compound, method, remark, result
a single C adatom on Rh(100), transition-state theory on PBEsol with r²SCAN+rVV10's prefactor, the same calculation in r2SCAN+rVV10 missed its lab check on barriers, "surface-diffusion hop rate per path, lowest-barrier direction, 25 °C 4.2e-15 s⁻¹; surface-diffusion hop rate per path, lowest-barrier direction, 100 °C 1.2e-09 s⁻¹; surface-diffusion hop rate per path, lowest-barrier direction, 250 °C 0.0021 s⁻¹; surface-diffusion hop rate per path, lowest-barrier direction, 400 °C 6.0 s⁻¹"
Sb/Cu(110) (single adatom), transition-state theory on RPBE with r²SCAN+rVV10's prefactor, the same calculation in r2SCAN+rVV10 missed its lab check on barriers, "surface-diffusion hop rate per path, lowest-barrier direction, 25 °C 7.9e+06 s⁻¹; surface-diffusion hop rate per path, lowest-barrier direction, 100 °C 9.4e+07 s⁻¹; surface-diffusion hop rate per path, lowest-barrier direction, 250 °C 1.6e+09 s⁻¹; surface-diffusion hop rate per path, lowest-barrier direction, 400 °C 7.6e+09 s⁻¹"
a single Mn adatom on bare MgO(100), transition-state theory on PBEsol with r²SCAN+rVV10's prefactor, the same calculation in r2SCAN+rVV10 missed its lab check on barriers, "surface-diffusion hop rate per path, lowest-barrier direction, 25 °C 4300 s⁻¹; surface-diffusion hop rate per path, lowest-barrier direction, 100 °C 250000 s⁻¹; surface-diffusion hop rate per path, lowest-barrier direction, 250 °C 2.5e+07 s⁻¹; surface-diffusion hop rate per path, lowest-barrier direction, 400 °C 3.2e+08 s⁻¹"
a single Zr adatom on Al(111), transition-state theory on PBEsol with r²SCAN+rVV10's prefactor, the same calculation in r2SCAN+rVV10 missed its lab check on barriers, "surface-diffusion hop rate per path, lowest-barrier direction, 25 °C 6.8e+09 s⁻¹; surface-diffusion hop rate per path, lowest-barrier direction, 100 °C 2e+10 s⁻¹; surface-diffusion hop rate per path, lowest-barrier direction, 250 °C 7e+10 s⁻¹"
"lone Sn ad-atom directly on TiC(100), with no layer in between", transition-state theory on RPBE with r²SCAN+rVV10's prefactor, "the same calculation in r2SCAN+rVV10 missed its lab check on barriers; only a scale, as the barrier is under 3 kT", "surface-diffusion hop rate per path, lowest-barrier direction, 100 °C 1.4e+11 s⁻¹; surface-diffusion hop rate per path, lowest-barrier direction, 250 °C 2.9e+11 s⁻¹; surface-diffusion hop rate per path, lowest-barrier direction, 400 °C 4.4e+11 s⁻¹"
"a single Ga adatom on Si(111), with one H on each top Si atom", transition-state theory on PBEsol with r²SCAN+rVV10's prefactor, the same calculation in r2SCAN+rVV10 missed its lab check on barriers, "surface-diffusion hop rate per path, lowest-barrier direction, 25 °C 1.3e+10 s⁻¹; surface-diffusion hop rate per path, lowest-barrier direction, 100 °C 3.4e+10 s⁻¹"
individual tungsten atom adsorbed on the (111) surface of platinum under an equibiaxial compressive strain of 3%, transition-state theory on r²SCAN+rVV10, "not checked against measurements; the program warned about an electronic state; the prefactor is assumed, and may be tenfold off; only a scale, as the barrier is under 3 kT", "surface-diffusion hop rate per path, lowest-barrier direction, 400 °C 7.9e+11 s⁻¹"
a single Pb adatom on Fe(100), transition-state theory on r²SCAN+rVV10 with RPBE's prefactor, this method missed its lab check on barriers, "surface-diffusion hop rate per path, lowest-barrier direction, 25 °C 0.29 s⁻¹; surface-diffusion hop rate per path, lowest-barrier direction, 100 °C 120 s⁻¹; surface-diffusion hop rate per path, lowest-barrier direction, 250 °C 110000 s⁻¹; surface-diffusion hop rate per path, lowest-barrier direction, 400 °C 4.8e+06 s⁻¹"
isolated Co adatom on Ti(0001) under 1.5% biaxial tensile strain, transition-state theory on PBEsol, "not checked against measurements; the adatom is metastable, as it's lower once it enters or rearranges the surface; functionals disagree on its spin", "surface-diffusion hop rate per path, lowest-barrier direction, 25 °C 8.4e+07 s⁻¹; surface-diffusion hop rate per path, lowest-barrier direction, 100 °C 7e+08 s⁻¹; surface-diffusion hop rate per path, lowest-barrier direction, 250 °C 7.8e+09 s⁻¹; surface-diffusion hop rate per path, lowest-barrier direction, 400 °C 3e+10 s⁻¹"
Si/Ni(100) (single adatom), transition-state theory on RPBE, the same calculation in r2SCAN+rVV10 missed its lab check on barriers, "surface-diffusion hop rate per path, lowest-barrier direction, 25 °C 0.00025 s⁻¹; surface-diffusion hop rate per path, lowest-barrier direction, 100 °C 0.52 s⁻¹; surface-diffusion hop rate per path, lowest-barrier direction, 250 °C 3100 s⁻¹; surface-diffusion hop rate per path, lowest-barrier direction, 400 °C 380000 s⁻¹"
Pb/Ir(111) (single adatom), transition-state theory on r²SCAN+rVV10, "this method missed its lab check on barriers; only a scale, as the barrier is under 3 kT", "surface-diffusion hop rate per path, lowest-barrier direction, 100 °C 4.7e+10 s⁻¹; surface-diffusion hop rate per path, lowest-barrier direction, 250 °C 1.1e+11 s⁻¹; surface-diffusion hop rate per path, lowest-barrier direction, 400 °C 1.7e+11 s⁻¹"
"Mn adatom on monolayer MoS2, biaxial tensile strain ε = 3%, single-adatom limit", transition-state theory on rev-vdW-DF2 with r²SCAN+rVV10's prefactor, the same calculation in r2SCAN+rVV10 missed its lab check on barriers; assumes that the spin changes freely along the path; functionals disagree on its spin, "surface-diffusion hop rate per path, lowest-barrier direction, 25 °C 220 s⁻¹; surface-diffusion hop rate per path, lowest-barrier direction, 100 °C 24000 s⁻¹; surface-diffusion hop rate per path, lowest-barrier direction, 250 °C 4.9e+06 s⁻¹; surface-diffusion hop rate per path, lowest-barrier direction, 400 °C 9.5e+07 s⁻¹"
isolated Au adatom on a 1T-ZrS2 monolayer, transition-state theory on rev-vdW-DF2 with r²SCAN+rVV10's prefactor, the same calculation in r2SCAN+rVV10 missed its lab check on barriers, "surface-diffusion hop rate per path, lowest-barrier direction, 25 °C 1.3e+08 s⁻¹; surface-diffusion hop rate per path, lowest-barrier direction, 100 °C 9e+08 s⁻¹; surface-diffusion hop rate per path, lowest-barrier direction, 250 °C 8e+09 s⁻¹; surface-diffusion hop rate per path, lowest-barrier direction, 400 °C 2.7e+10 s⁻¹"
individual cobalt atom adsorbed on the (0001) surface of ruthenium under an equibiaxial compressive strain of 1.5%, transition-state theory on RPBE with r²SCAN+rVV10's prefactor, not checked against measurements, "surface-diffusion hop rate per path, lowest-barrier direction, 25 °C 3.9e+08 s⁻¹; surface-diffusion hop rate per path, lowest-barrier direction, 100 °C 2.3e+09 s⁻¹; surface-diffusion hop rate per path, lowest-barrier direction, 250 °C 1.7e+10 s⁻¹; surface-diffusion hop rate per path, lowest-barrier direction, 400 °C 5.2e+10 s⁻¹"
individual titanium atom adsorbed on the (111) surface of gold under an equibiaxial compressive strain of 1.5%, transition-state theory on PBEsol with r²SCAN+rVV10's prefactor, "not checked against measurements; the adatom is metastable, as it's lower once it enters or rearranges the surface; only a scale, as the barrier is under 3 kT", "surface-diffusion hop rate per path, lowest-barrier direction, 25 °C 2.3e+12 s⁻¹; surface-diffusion hop rate per path, lowest-barrier direction, 100 °C 2.4e+12 s⁻¹; surface-diffusion hop rate per path, lowest-barrier direction, 250 °C 2.5e+12 s⁻¹; surface-diffusion hop rate per path, lowest-barrier direction, 400 °C 2.5e+12 s⁻¹"
"Al adatom on graphene, biaxial tensile strain ε = 1.5%, single-adatom limit", transition-state theory on rev-vdW-DF2 with r²SCAN+rVV10's prefactor, the same calculation in r2SCAN+rVV10 missed its lab check on barriers, "surface-diffusion hop rate per path, lowest-barrier direction, 25 °C 5.3e+10 s⁻¹"
a single Sn adatom on bare ZrN(100), transition-state theory on r²SCAN+rVV10, this method missed its lab check on barriers; the program warned about an electronic state, "surface-diffusion hop rate per path, lowest-barrier direction, 25 °C 6.2e-13 s⁻¹; surface-diffusion hop rate per path, lowest-barrier direction, 100 °C 6e-08 s⁻¹; surface-diffusion hop rate per path, lowest-barrier direction, 250 °C 0.029 s⁻¹; surface-diffusion hop rate per path, lowest-barrier direction, 400 °C 41 s⁻¹"
Ni/Nb(100) (single adatom), transition-state theory on PBEsol with r²SCAN+rVV10's prefactor, the same calculation in r2SCAN+rVV10 missed its lab check on barriers, "surface-diffusion hop rate per path, lowest-barrier direction, 25 °C 3e-05 s⁻¹; surface-diffusion hop rate per path, lowest-barrier direction, 100 °C 0.074 s⁻¹; surface-diffusion hop rate per path, lowest-barrier direction, 250 °C 540 s⁻¹; surface-diffusion hop rate per path, lowest-barrier direction, 400 °C 75000 s⁻¹"
isolated W adatom on Mo(110) with 25% Zr in the top layer, transition-state theory on RPBE with r²SCAN+rVV10's prefactor, not checked against measurements; the added element's arrangement is assumed, "surface-diffusion hop rate per path, lowest-barrier direction, 25 °C 1.7e-22 s⁻¹; surface-diffusion hop rate per path, lowest-barrier direction, 100 °C 1.3e-15 s⁻¹; surface-diffusion hop rate per path, lowest-barrier direction, 250 °C 9e-08 s⁻¹; surface-diffusion hop rate per path, lowest-barrier direction, 400 °C 0.0020 s⁻¹"
W/Ag(100) (single adatom), transition-state theory on RPBE with r²SCAN+rVV10's prefactor, the same calculation in r2SCAN+rVV10 missed its lab check on barriers, "surface-diffusion hop rate per path, lowest-barrier direction, 25 °C 130 s⁻¹; surface-diffusion hop rate per path, lowest-barrier direction, 100 °C 15000 s⁻¹; surface-diffusion hop rate per path, lowest-barrier direction, 250 °C 3.3e+06 s⁻¹; surface-diffusion hop rate per path, lowest-barrier direction, 400 °C 6.7e+07 s⁻¹"
Mg/Re(0001) (single adatom), transition-state theory on PBEsol with r²SCAN+rVV10's prefactor, the same calculation in r2SCAN+rVV10 missed its lab check on barriers, "surface-diffusion hop rate per path, lowest-barrier direction, 25 °C 5.9e+10 s⁻¹; surface-diffusion hop rate per path, lowest-barrier direction, 100 °C 1.3e+11 s⁻¹"
isolated Sn adatom on a 1T-PtS2 monolayer, transition-state theory on rev-vdW-DF2 with r²SCAN+rVV10's prefactor, "the same calculation in r2SCAN+rVV10 missed its lab check on barriers; only a scale, as the barrier is under 3 kT", "surface-diffusion hop rate per path, lowest-barrier direction, 100 °C 2.3e+11 s⁻¹; surface-diffusion hop rate per path, lowest-barrier direction, 250 °C 4.8e+11 s⁻¹; surface-diffusion hop rate per path, lowest-barrier direction, 400 °C 7.2e+11 s⁻¹"
a single Au adatom on monolayer MoTe2, transition-state theory on r²SCAN+rVV10, this method missed its lab check on barriers, "surface-diffusion hop rate per path, lowest-barrier direction, 25 °C 4.2e+09 s⁻¹; surface-diffusion hop rate per path, lowest-barrier direction, 100 °C 1.4e+10 s⁻¹; surface-diffusion hop rate per path, lowest-barrier direction, 250 °C 5.4e+10 s⁻¹"
"lone Pd ad-atom directly on TaC(100), with no layer in between", transition-state theory on RPBE with r²SCAN+rVV10's prefactor, the same calculation in r2SCAN+rVV10 missed its lab check on barriers, "surface-diffusion hop rate per path, lowest-barrier direction, 25 °C 980000 s⁻¹; surface-diffusion hop rate per path, lowest-barrier direction, 100 °C 1.3e+07 s⁻¹; surface-diffusion hop rate per path, lowest-barrier direction, 250 °C 2.6e+08 s⁻¹; surface-diffusion hop rate per path, lowest-barrier direction, 400 °C 1.4e+09 s⁻¹"